{"compound": "tetragonal CuGa3As2Se2", "space_group": "P-4m2", "system": "bismuth atom occupying an arsenic lattice site (Bi_As), 1 out of 8", "method": "optB88-vdW", "remark": "doubtful: it includes the strain energy of another functional's geometry", "substitution energy E_sub [eV]": 1.19}
{"compound": "tetragonal ScFe2Pt9 intermetallic", "space_group": "P4/mmm", "system": "neutral platinum vacancy (V_Pt) (site 3 of 4), cell size N_atoms = 24", "method": "MS1", "remark": "not the ground state", "density of electronic states g(E) within roughly 0.4 eV on either side of the Fermi level [states/eV per atom]": 0.748, "spin polarisation in the vicinity of the Fermi level [%]": -3.98, "net magnetic moment of the simulation cell (spin only) [Bohr magnetons]": 17.64, "maximum spin magnetic moment on a single atom [Bohr magnetons]": 3.529}
{"compound": "orthorhombic lanthanum vanadium oxide LaVO3 (100) surface", "space_group": "Pnma", "system": "slab thickness = 8.2 Å", "method": "DFT-HSE06", "remark": "not the ground state; doubtful", "conduction band minimum below the vacuum level [eV]": 2.31}
{"compound": "monoclinic RuPd3Si3Ge", "space_group": "Pm", "method": "DFT-r2SCAN", "mean nearest-neighbour (NN) distance of germanium for a coordination number of 8 [Å]": 2.585, "mean nearest-neighbour (NN) distance of silicon for a coordination number of 8 [Å]": 2.571}
{"compound": "MnTe4", "space_group": "P4/mcc", "method": "DFT-PBEsol", "remark": "not the ground state", "total magnetic moment per atom [μ_B/atom]": 0.55}
{"compound": "monoclinic magnesium tungsten oxide Mg3WO6", "space_group": "P21/c", "method": "DFT-HSE06", "calculated direct band gap [eV]": 4.779}
{"compound": "wurtzite GaAs", "space_group": "P63mc", "system": "Sb substituting for As, 1 in 24", "method": "r2SCAN+SOC", "remark": "doubtful: it includes the strain energy of another functional's geometry", "substitution energy E_sub [eV]": 0.68}
{"compound": "tetragonal palladium zinc phosphide Pd8Zn2P", "space_group": "P4/mmm", "system": "aluminum atom occupying a zinc lattice site (Al_Zn), 1 out of 8", "method": "vdW-DF3-opt1", "density of electronic states g(E) within roughly 0.4 eV on either side of the Fermi level [states/eV per atom]": 0.676}
{"compound": "triclinic iron cobalt palladium boride FeCo2PdB4", "space_group": "P-1", "method": "PET-OMat-S (machine-learned potential)", "transverse elastic wave velocity in the polycrystal [km/s]": 3.672, "θ_D from elastic constants [K]": 600.4}
{"compound": "tetragonal NbMo5Pt2 intermetallic", "space_group": "P-4m2", "system": "neutral niobium vacancy (V_Nb), vs. pure elements, 32 atoms/cell", "method": "MACE-MPA-0 (machine-learned potential)", "formation energy [eV]": 2.94}
{"compound": "orthorhombic Ga5N3Se3", "space_group": "Pmm2", "method": "DFT-HSE06", "calculated band-gap energy [eV]": 0.00}
{"compound": "monoclinic Pd8AuZn2 intermetallic", "space_group": "C2/m", "method": "HSE12", "calculated band-gap energy [eV]": 0.00}
{"compound": "La2CoAg", "space_group": "P21/m", "method": "DFT (LDA)", "calculated band-gap energy [eV]": 0.00}
{"compound": "triclinic Mg12CSe11", "space_group": "P1", "system": "pair in the close arrangement", "method": "DFT-r2SCAN", "calculated max. energy gap near E_F [eV]": 1.514, "calculated occupied-unoccupied gap [eV]": 1.054}
{"compound": "orthorhombic palladium germanide Pd2Ge3", "space_group": "Pnma", "method": "r2SCAN+SOC", "density of electronic states g(E) within roughly 0.4 eV on either side of the Fermi level [states/eV per atom]": 0.235}
{"compound": "ScAlN2", "space_group": "Pmc21", "method": "DFT-HSE06", "calculated max. energy gap near E_F [eV]": 2.775, "calculated occupied-unoccupied gap [eV]": 2.775}
{"compound": "YGa3Al2", "space_group": "P-3m1", "method": "r2SCAN-L", "density of electronic states g(E) within roughly 0.4 eV on either side of the Fermi level [states/eV per atom]": 0.249}
{"compound": "hexagonal beryllium hafnium silicide BeHfSi (11-20) surface", "space_group": "P63/mmc", "system": "slab thickness = 9.2 Å", "method": "DFT (LDA)", "E_vac − E_F [eV]": 4.78}
{"compound": "monoclinic calcium zinc arsenide CaZnAs (010) surface", "space_group": "C2/m", "system": "slab thickness = 8.4 Å", "method": "TM", "conduction band minimum below the vacuum level [eV]": 2.81}
{"compound": "rhombohedral ordered In0.5Ga0.5S0.5Te0.5", "space_group": "R3m", "system": "ultrathin sheet, thickness 1 layer", "method": "PET-MAD-S 1.6+D3(BJ) (machine-learned potential)", "formation energy per atom [eV per atom]": -0.51}
{"compound": "SrAlSiH", "system": "(11-20) film, about 8 Å thick", "method": "DFT-HSE06", "ionization potential (IP) [eV]": 4.27}
{"compound": "triclinic ordered Zr0.5Ti1.5Ta3Si4", "space_group": "P1", "method": "DFT-PBEsol", "formation energy per atom [eV per atom]": -0.76}
{"compound": "SrHN", "space_group": "I4mm", "system": "(110) surface, 7.9 Å film", "method": "DFT-HSE06", "remark": "doubtful: the cell's symmetry or starting geometry may have kept it from a lower structure", "ionization potential (IP) [eV]": 2.69}
{"compound": "HfNb2Mo3N6", "space_group": "P312", "system": "Ta substituting for Nb (site 2 of 2), 1 in 6", "method": "WC", "remark": "doubtful: it includes the strain energy of another functional's geometry", "substitution energy E_sub [eV]": 0.09}
{"compound": "orthorhombic Ti2Ta2Pt4Al3Cu5", "space_group": "Fmm2", "method": "DFT-PBEsol", "density of electronic states g(E) within roughly 0.4 eV on either side of the Fermi level [states/eV per atom]": 0.540}
{"compound": "CuRhCo12Pd2", "space_group": "Imm2", "method": "BEEF-vdW", "remark": "doubtful: it includes the strain energy of another functional's geometry", "ΔE_mix vs. P-6m2 RhCo6Pd and P-6m2 CuCo6Pd [meV atom⁻¹]": -1.950}
{"compound": "cubic nickel silicide NiSi2", "space_group": "Fm-3m", "system": "vanadium atom occupying a silicon lattice site, 2.5% V substitution", "method": "DFT (LDA)", "density of electronic states g(E) within roughly 0.4 eV on either side of the Fermi level [states/eV per atom]": 0.332, "spin polarisation in the vicinity of the Fermi level [%]": 4.84, "net magnetic moment of the simulation cell (spin only) [Bohr magnetons]": 1.075, "maximum spin magnetic moment on a single atom [Bohr magnetons]": 0.798}
{"compound": "RbLaSiC4N8", "space_group": "I-4", "system": "neutral C vacancy, 30-atom cell, from the pure elements", "method": "DFT-r2SCAN", "formation energy [eV]": 2.98}
{"compound": "monoclinic Mn2GeBr6", "space_group": "C2/m", "method": "HISS", "calculated band-gap energy [eV]": 3.97}
{"compound": "orthorhombic scandium palladium silicide Sc5Pd4Si6", "space_group": "Immm", "system": "silver atom occupying a palladium lattice site (Ag_Pd), 8.33% Ag substitution", "method": "DFT-PBEsol", "density of electronic states g(E) within roughly 0.4 eV on either side of the Fermi level [states/eV per atom]": 0.332}
{"compound": "rhombohedral calcium nickel oxide CaNi4O8", "space_group": "R-3m", "system": "cobalt atom occupying a nickel lattice site (Co_Ni) (site 1 of 2), 1 out of 8", "method": "DFT (LDA)", "remark": "doubtful: it includes the strain energy of another functional's geometry", "substitution energy E_sub [eV]": -1.16}
{"compound": "CdZnGeO4", "space_group": "Imma", "system": "In substituting for Zn, 1 in 4", "method": "r2SCAN+SOC", "remark": "doubtful", "substitution energy E_sub [eV]": 0.70}